{"compound": "Zn2Mg2BeTe5", "space_group": "R3m", "system": "uniaxially strained by +2.4% along [1-100], zero transverse strain", "method": "DFT (PBEsol)", "lowest zone-center optical phonon frequency (negative if imaginary) [cm^-1]": 26.19, "one-third of the trace of the high-frequency dielectric tensor": 7.308, "orientationally averaged refractive index in the long-wavelength limit": 2.703}
{"compound": "Au2YGe2", "space_group": "I4/mmm", "system": "under an applied pressure of 6 GPa", "method": "HSE06 hybrid DFT", "remark": "without LO-TO splitting", "highest-frequency Γ mode without LO–TO splitting [cm^-1]": 316}
{"compound": "ZnCu2GeTe2Se2", "space_group": "P1", "method": "PET-MAD-S 1.6 (machine-learned potential)", "lowest zone-center optical phonon frequency (negative if imaginary) [cm^-1]": 56.89}
{"compound": "HgRhNiIn", "space_group": "F-43m", "method": "WC", "lowest zone-center optical phonon frequency (negative if imaginary) [cm^-1]": 130.3}
{"compound": "TiPt2O6", "space_group": "P-31m", "method": "r2SCAN meta-GGA", "V/N [Å³/atom]": 10.6}
{"compound": "Rh3Hf2Sc", "space_group": "P4/mmm", "method": "HISS", "DOS within ~0.2 eV of EF [states/eV per atom]": 0.497}
{"compound": "PbOsTaLi", "space_group": "F-43m", "method": "SCAN", "theoretical band gap [eV]": 0.99}
{"compound": "W3V2Zr2", "space_group": "R-3m", "method": "SevenNet-0 (machine-learned potential)", "V/N [Å³/atom]": 16.9}